Simulation summary

With B3LYP-D4/C-PCM with no outer waters, we obtain for the monoanion [Ag(CH2N5)2]⁻ in water solution (linear, singlet, ligand bound by 2 ring N; ligand, in any protonation state: 5-aminotetrazolate) a N-H bond length of the most positive H of 1.017 Å, a zero-point energy of 276.5 kJ/mol and a coordination number of Ag of 2.